Simulation summary

| crystal | symmetry | functional | relative total energy (Imma phase taken as zero) [meV/atom] |
|---|---|---|---|
| cubic barium tin oxide | No. 221 | PBEsol | 0.00 |
| cubic cadmium orthostannate | - | PBE | 96.88 |